wurtzite AlN with Mg on 16.7% of the cation sites and Zr on 16.7% of the cation sites, (0001) film at -3% biaxial strain, one quasi-random Al32Mg8Zr8N48 cell by PBEsol (remark: the same calculation in r2SCAN+rVV10 missed its lab check) => k_t² 8.0 %
wurtzite AlN with Zn on 25% of the cation sites and Ta on 12.5% of the cation sites, stress-free, one quasi-random Al30Zn12Ta6N48 cell by LDA (remark: the same calculation in r2SCAN+rVV10 missed its lab check) => k_t² 11.0 %
AlN (wurtzite), Mg content 16.7% and Sn content 16.7% of cation sites, stress-free, one quasi-random Al32Mg8Sn8N48 cell by r2SCAN (remark: the same calculation in r2SCAN+rVV10 missed its lab check) => k_t² 7.4 %
wurtzite AlN with Zn on 16.7% of the cation sites and Zr on 16.7% of the cation sites, (0001) film at 0% biaxial strain, one quasi-random Al32Zn8Zr8N48 cell by r2SCAN+rVV10 (remark: this method missed its lab check) => k_t² 11.8 %
Y-doped wurtzite AlN with Y on 8.33% of cation sites, (0001) film at -1% biaxial strain, one quasi-random Al44Y4N48 cell by PBEsol (remark: the same calculation in r2SCAN+rVV10 missed its lab check) => k_t² 7.7 %
La-doped wurtzite Al0.75Sc0.25N with La on 16.7% of cation sites, (0001) film at -3% biaxial strain, one quasi-random Al28Sc12La8N48 cell by r2SCAN (remark: the same calculation in r2SCAN+rVV10 missed its lab check) => k_t² 3.5 %
AlN (wurtzite), Mg content 8.33% and Ti content 8.33% of cation sites, (0001) film at -3% biaxial strain, one quasi-random Al40Mg4Ti4N48 cell by PBEsol (remark: the same calculation in r2SCAN+rVV10 missed its lab check) => k_t² 4.2 %
Sr-doped wurtzite ZnO with Sr on 8.33% of cation sites, stress-free, one quasi-random Zn44Sr4O48 cell by PBEsol (remark: not checked against measurements) => k_t² 8.4 %
Gd-doped wurtzite GaN with Gd on 25% of cation sites, stress-free, one quasi-random Ga36Gd12N48 cell by r2SCAN (remark: not checked against measurements) => k_t² 5.6 %
In-doped wurtzite AlN with In on 4.17% of cation sites, stress-free, one quasi-random Al46In2N48 cell by HSE06 (remark: the same calculation in r2SCAN+rVV10 missed its lab check) => k_t² 6.7 %
wurtzite-type GaN, (0001) film at -2% biaxial strain by r2SCAN (remark: not checked against measurements) => k_t² 0.7 %
GaN (wurtzite), Ca content 16.7% and Ti content 16.7% of cation sites, (0001) film at -2% biaxial strain, one quasi-random Ga32Ca8Ti8N48 cell by r2SCAN+rVV10 (remark: not checked against measurements) => k_t² 1.8 %